Simulation summary

At the PET-MAD-S 1.6 (machine-learned potential) level, MgTiF6 (space group P-31c) shows a ΔEf of -3.77 eV per atom. According to r2SCAN+rVV10, trigonal Na3BiAs6Se12 (space group P-3, no. 147) (remark: doubtful: it includes the strain energy of another functional's geometry) has a ΔEf of -0.42 eV per atom. At the PET-OMAD-S (machine-learned potential) level, Ta4InSnC2 (space group P-6m2) shows a ΔEf of -0.45 eV per atom. At the DFT (r2SCAN) level, rhombohedral Ti7W6 (space group R-3m, no. 166) shows a ΔEf of 0.07 eV per atom. According to SG4, tetragonal BaPd2Sb2 (space group I4/mmm, no. 139) has a ΔEf of -0.81 eV per atom. At the DFT (r2SCAN) level, trigonal ordered Ga0.5Al0.5N (space group P3m1, no. 156) (P3m1 chemical order, 12% hetero-pairs) shows a ΔEf of -1.18 eV per atom. At the DFT (r2SCAN) level, tetragonal Ba2TiPbO6 (space group P4/mmm, no. 123) shows a ΔEf of -2.63 eV per atom. According to DFT (LDA), KZrTe2 (space group R3m) has a ΔEf of -1.02 eV per atom. According to DFT-PBEsol, monoclinic ordered Hf0.5Zr0.5Ga (space group P21/c, no. 14) has a ΔEf of -0.63 eV per atom. At the rev-vdW-DF2 level, triclinic Zr2PdS6 (space group P-1, no. 2) shows a ΔEf of -1.19 eV per atom. At the RPA@r2SCAN level, B4PBiSb2 (space group Pmm2) shows a ΔEf of 0.29 eV per atom. According to SevenNet-l3i5 (machine-learned potential), rhombohedral Ru4CuAl3 (space group R-3m, no. 166) has a ΔEf of -0.40 eV per atom. According to DFT-PBEsol, monoclinic In3Ga2As2Sb3 (space group C2, no. 5) has a ΔEf of -0.14 eV per atom. According to DFT-PBEsol, Pb2ZrSnO6 (space group Pmm2) has a ΔEf of -2.00 eV per atom. At the hybrid DFT (HSE06) level, orthorhombic Ba2SrY3Ag3Ga3 (space group Imm2, no. 44) shows a ΔEf of -0.27 eV per atom. According to vdW-DF3-opt1, triclinic C6H10INPbS2 (space group P-1, no. 2) (remark: doubtful: it includes the strain energy of another functional's geometry) has a ΔEf of -0.22 eV per atom. According to DFT (r2SCAN), orthorhombic BAl3P2As2 (space group Cmm2, no. 35) has a ΔEf of -0.43 eV per atom. According to TM, trigonal Pb3MnBi2O9 (space group P-3m1, no. 164) has a ΔEf of -1.23 eV per atom. At the SevenNet-0 (machine-learned potential) level, CsCl-type plutonium monotelluride shows a ΔEf of -1.22 eV per atom. According to hybrid DFT (HSE06), tetragonal ScHfRuIn (space group P4mm, no. 99) has a ΔEf of -0.65 eV per atom. According to BLYP, orthorhombic Co5Fe (space group Cmmm, no. 65) (remark: doubtful: it includes the strain energy of another functional's geometry) has a ΔEf of 0.02 eV per atom. At the SevenNet-0 (machine-learned potential) level, TiCo7 (space group Fm-3m) shows a ΔEf of -0.11 eV per atom. According to rSCAN, monoclinic In3Al3As4Bi2 (space group Cm, no. 8) (remark: doubtful: it includes the strain energy of another functional's geometry) has a ΔEf of -0.27 eV per atom. At the DFT (r2SCAN) level, orthorhombic Hf2BAs (space group Cmcm, no. 63) shows a ΔEf of -0.82 eV per atom. At the hybrid DFT (HSE06) level, monoclinic FeNb2TeS5 (space group Cm, no. 8) (remark: doubtful: it includes the strain energy of another functional's geometry) shows a ΔEf of -0.81 eV per atom. According to DFT-PBEsol, Re5Al (space group Cmmm) has a ΔEf of 0.09 eV per atom. According to TPSS, tetragonal ordered PtSe0.5S0.5 (space group P4/mmm, no. 123) (remark: doubtful: it includes the strain energy of another functional's geometry) has a ΔEf of 0.14 eV per atom. According to rVV10, Nb3TeSe5 (space group Cm) has a ΔEf of -0.73 eV per atom. According to DFT (r2SCAN), monoclinic Al2In2NPAs2 (space group C2, no. 5) has a ΔEf of -0.45 eV per atom. According to DFT-PBEsol, Co2PdNi2 (space group C2/m) has a ΔEf of 0.04 eV per atom. At the DFT-PBEsol level, rhombohedral TaNbV2Se6 (space group R3, no. 146) shows a ΔEf of -0.68 eV per atom. According to LAK, cubic PtSbS (space group P213, no. 198) has a ΔEf of -0.49 eV per atom.